Calculated properties

compound; symmetry; case; method; remark; surface energy [J/m2]
Cu3Al4O8; P21/c; (001) facet; r2SCAN+U; -; 1.6
CdTi9S16; P-3m1; (0001) facet; DFT-r2SCAN; -; 0.3
Li2SrBr4; Cmc21; (001) facet; DFT-r2SCAN; -; 0.2
PbYO; P4/nmm; (103) facet; DFT-r2SCAN; -; 0.9
Cu3PSe4; I-42m; (110) surface; DFT-r2SCAN; may be polar; 0.3
ZrTi2O6; P1; (1-13) facet; DFT-r2SCAN; -; 1.2
Ti3O2N2; R-3m; (0001) surface; DFT-r2SCAN; -; 0.0
HgBeTe2; I-42d; (106) surface; r2SCAN+rVV10; -; 0.4
MgZrO3 (magnesium zirconate); R3c; (11-20) facet; DFT-r2SCAN; -; 1.7
CsY3Te4; R-3m; (01-15) facet; DFT-PBEsol; -; 0.4
ordered InSb0.5As0.5; I-42d; (102) facet; r2SCAN+rVV10; -; 0.6
Sm4Re3Al5; C2221; (110) facet; DFT-r2SCAN; -; 1.4
TaSbO5; P21/c; (100) facet; DFT-r2SCAN; -; 1.0
Rh2Ge3Te3; P1; (101) surface; r2SCAN+rVV10; may be polar; 1.0
ZnBeAlPN4; I-4; (101) facet; DFT-r2SCAN; may be polar; 2.7
ordered Sn0.025Ge0.625Si0.35; P-4; (210) facet; DFT-r2SCAN; may be polar; 1.3
α-yttrium trialuminide; -; (20-21) facet; DFT-r2SCAN; -; 1.3
LaIr2InN; Cmcm; (021) facet; DFT-r2SCAN; -; 1.2
Pd2GaSn3; Pcca; (121) facet; DFT-r2SCAN; -; 0.8
chromium aluminum carbide MAX phase; P63/mmc; (20-23) facet; DFT-r2SCAN; -; 2.2
BaIr2B2; I4/mmm; (001) facet, a different cut; DFT-r2SCAN; -; 1.1
MgSO4 (magnesium sulphate); I-4; (123) facet; DFT-r2SCAN; -; 0.6
WPt2; Immm; (001) facet; DFT-r2SCAN; -; 2.5
La2BeGeO6; Fm-3m; (211) facet; DFT-r2SCAN; -; 1.1